First-principles data

With r²SCAN, we obtain for Ba2LuSbO6 [Fm-3m] a 5s orbital population per Sb atom (occupied states) of 0.7, an occupied Sb 5s band center relative to the valence band maximum of -7.39 eV, a 5p orbital population per Sb atom (occupied states) of 1.1, an occupied Sb 5p band center relative to the valence band maximum of -4.16 eV, a 2p orbital population per O atom (occupied states) of 5.2 and an occupied O 2p band center relative to the valence band maximum of -1.72 eV. Calculations on CMgSc₂Si [P4/mmm] with r²SCAN yield a 3d orbital population per Sc atom (occupied states) of 1.8, a mean energy of the filled scandium 3d states measured from the Fermi level of -2.39 eV, a 3p orbital population per Si atom (occupied states) of 3.6, a mean energy of the filled silicon 3p states measured from the Fermi level of -2.12 eV, a 2p orbital population per C atom (occupied states) of 3.8 and a mean energy of the filled carbon 2p states measured from the Fermi level of -2.49 eV. Calculations on Cs₂I₄RbTl [P2/m] with r2SCAN+rVV10 yield a 5p orbital population per Cs atom (occupied states) of 6.0, an occupied Cs 5p band center relative to the valence band maximum of -7.32 eV, a 4p orbital population per Rb atom (occupied states) of 6.0, an occupied Rb 4p band center relative to the valence band maximum of -9.71 eV, a 6s orbital population per Tl atom (occupied states) of 2.0 and an occupied Tl 6s band center relative to the valence band maximum of -3.63 eV. With r²SCAN, we obtain for Fe₄P₁₂Sc [Im3̄] a 3d orbital population per Sc atom (occupied states) of 1.8, a mean energy of the filled scandium 3d states measured from the Fermi level of -2.88 eV, a 3d orbital population per Fe atom (occupied states) of 7.1, a mean energy of the filled iron 3d states measured from the Fermi level of -1.46 eV, a 3p orbital population per P atom (occupied states) of 3.4 and a mean energy of the filled phosphorus 3p states measured from the Fermi level of -3.98 eV. With r2SCAN+rVV10, we obtain for BaHfSe₃ [C222₁] a 5p orbital population per Ba atom (occupied states) of 6.0, a mean energy of the filled barium 5p states measured from the Fermi level of -13.59 eV, a 5d orbital population per Hf atom (occupied states) of 2.8, a 4p orbital population per Se atom (occupied states) of 4.8 and a mean energy of the filled selenium 4p states measured from the Fermi level of -2.54 eV. Calculations on NbSc₆Te₂ [P6̄2m] with r²SCAN yield a 3d orbital population per Sc atom (occupied states) of 1.9, a mean energy of the filled scandium 3d states measured from the Fermi level of -1.48 eV, a 4d orbital population per Nb atom (occupied states) of 4.7, a mean energy of the filled niobium 4d states measured from the Fermi level of -1.40 eV, a 5s orbital population per Te atom (occupied states) of 1.7 and a mean energy of the filled tellurium 5s states measured from the Fermi level of -12.93 eV. With r²SCAN, we obtain for Ge₂LiPt₂Y [P3̄m1] a 4p orbital population per Ge atom (occupied states) of 3.0 and a mean energy of the filled germanium 4p states measured from the Fermi level of -3.61 eV. With r²SCAN, we obtain for As₂GaIn₂Ni₇ [C2/m] a 4s orbital population per Ga atom (occupied states) of 1.3, a mean energy of the filled gallium 4s states measured from the Fermi level of -7.64 eV, a 4p orbital population per Ga atom (occupied states) of 2.6, a mean energy of the filled gallium 4p states measured from the Fermi level of -4.10 eV, a 4s orbital population per As atom (occupied states) of 1.7 and a mean energy of the filled arsenic 4s states measured from the Fermi level of -11.63 eV.